formula  symmetry  case  functional  remark  result
cubic Hf₃VN₄  Pm3̄m  -  PBEsol  doubtful  compression modulus 296 GPa
SnSe  -  nanosheet  LDA  -  lowest ω_opt(Γ) (< 0 if imaginary) 50.51 cm^-1
monoclinic In₅GaSbPAs₄  Pm  -  PBEsol  -  enthalpy of formation -0.2 eV per atom
orthorhombic Ta₂NbSi₆  C222  -  PBEsol  -  volume 14 Å³/atom
orthorhombic RuCoIrTiSi₈  Pmm2  -  PBE  -  density of electronic states g(E) within roughly 0.4 eV on either side of the Fermi level 0.275 states/eV per atom
rhombohedral HfTa₂MoC₄  R3m  -  WC  -  density of electronic states g(E) within roughly 0.2 eV on either side of the Fermi level 0.322 states/eV per atom
tetragonal Sr₂TiNbO₆  P4/mmm  (001)-plane biaxial strain: +2.25%  PBE  -  length of lattice vector a 4.097 Å; unit-cell parameter c 7.914 Å; ρ_calc 5.150 g/cm³; average nearest-neighbour interatomic distance 2.162 Å; minimum distance from Ti to its nearest neighbors 1.969 Å; distance from titanium to the furthest atom in its first coordination sphere 2.049 Å
Zintl phase NaIn  -  -  PBEsol  -  density of electronic states g(E) within roughly 0.2 eV on either side of the Fermi level 0.265 states/eV per atom; average Fermi velocity 7.347 10⁵ m/s